First-principles data

## ordered Ga0.5Al0.5As [P3m1], Ge dopant on an Al site (Ge_Al) (site 2 of 3), 8.33% Ge-doped
DFT (r2SCAN) results
lattice parameter along the a axis: 4.007 Å
lattice parameter c: 19.78 Å
mean dopant-site bond length (CN = 4): 2.521 Å
atomic volume change ΔΩ/Ω_0: 0.382 %